First-principles data

| formula | symmetry | method | result |
|---|---|---|---|
| rhombohedral Cs1 S2 Yb1 | R-3m, rhombohedral | r²SCAN+rVV10 | bulk over shear modulus 1.69; longitudinal sound speed 3.84 km/s; transverse sound speed 2.21 km/s; mean sound speed 2.45 km/s; Debye temperature 241 K; minimum lattice thermal conductivity 0.50 W/(m K) |
| tetragonal Ge2 Rh1 Zr2 | P4/mbm, tetragonal | r2SCAN | resistivity times mean free path along worst axis 78.7 ×10⁻¹⁶ Ω m² |
| monoclinic Ba1 Cu1 F5 | C2/m, monoclinic | r2SCAN | elastic constant (C11) 79.9 GPa; elastic constant (C12) 17.5 GPa; elastic constant (C13) 31.4 GPa; elastic constant (C22) 157 GPa; elastic constant (C23) 54.7 GPa; elastic constant (C33) 112 GPa |
| triclinic C<sub>12</sub>H<sub>8</sub>MnN<sub>10</sub> | P-1, triclinic | r²SCAN+rVV10 | bulk over shear modulus 2.99; longitudinal sound speed 3.43 km/s; transverse sound speed 1.65 km/s; mean sound speed 1.86 km/s; Debye temperature 246 K; minimum lattice thermal conductivity 0.74 W/(m K) |
| monoclinic S22 Tm15 | C2/m, monoclinic | r2SCAN | daylight through a 10 nm film 87 %; width of hyperbolic range 0.39 eV; mean interband ε2 from 800 to 2500 nm 1.2 |
| rhombohedral Mg3 Sc3 Zn2 | R3m, rhombohedral | r2SCAN | energy of formation -0.2 eV per atom |
| RbAuI2Br | C2/m | r²SCAN+rVV10 | nearest neighbours (Au–Br) 2.45 Å; nearest neighbours (Au–I) 2.68 Å; nearest neighbours (Rb–Br) 3.48 Å |
| tetragonal Ca2 Ge3 Pd4 Sb1 | P-4m2, tetragonal | r2SCAN | absorption of a small sphere in water (400 to 700 nm) 34 μm²/μm³; absorption of a small sphere in water (700 to 1350 nm) 4.1 μm²/μm³ |
| triclinic O20 Y1 Zr9 | P1, triclinic | r2SCAN | elastic constant (C11) 162 GPa; elastic constant (C12) 130 GPa; elastic constant (C13) 127 GPa; elastic constant (C22) 320 GPa; elastic constant (C23) 140 GPa; elastic constant (C33) 354 GPa |
| monoclinic Bi2 Rh3 S2 | C2/m, monoclinic | r2SCAN | bulk modulus 70 GPa |
| tetragonal Ag4 Au1 Zn5 | P4/mmm, tetragonal | r2SCAN | elastic constant (C11) 116 GPa; elastic constant (C12) 113 GPa; elastic constant (C13) 109 GPa; elastic constant (C33) 125 GPa; elastic constant (C44) 60.7 GPa; elastic constant (C66) 64.0 GPa |
| SrPd9Sb2 | I41/amd | r2SCAN | reflectance (450 nm) 57 %; reflectance (550 nm) 59 %; reflectance (633 nm) 59 %; reflectance (650 nm) 60 % |